ωB97M-V//r²SCAN+rVV10 gives NiCp2 adsorbed on bare monoclinic HfO2(-111) (coverage 0.76 per nm², intact) (remark: not checked against measurements) an adsorption energy E_ads (negative = exothermic) of -1.11 eV.